When Ru3Mo3Ni2 in No. 99 is calculated with LDA, the ΔH_f is 0.05 eV per atom.
When CrFe3 in No. 187 is calculated with r2SCAN (remark: doubtful: it includes the strain energy of another functional's geometry), the ΔH_f is 0.67 eV per atom.
We ran RPA@r2SCAN on AgInSn in R3m and found that its ΔH_f is 0.09 eV per atom.
We ran HSE06 on La4As2SbBi in No. 10 (remark: doubtful: it includes the strain energy of another functional's geometry) and found that its ΔH_f is -1.61 eV per atom.